{"formula": "C2N4Si", "sg": "No. 224", "case": "biaxial ε_∥ = +1%, (001) plane", "xc": "HSE06", "calculated smallest direct gap [eV]": 5.588, "energy relative to the unstrained cell [meV/atom]": -0.054, "mean in-plane stress, positive in tension [GPa]": -0.031}
{"formula": "BaAgPO4", "sg": "I-4", "xc": "mBJ", "calculated smallest direct gap [eV]": 4.812}
{"formula": "PbBe2ZnSe4", "sg": "Pm", "xc": "HSE06", "calculated smallest direct gap [eV]": 1.865}
{"formula": "BaAgN", "sg": "C2/c", "xc": "HSE06", "calculated smallest direct gap [eV]": 1.163}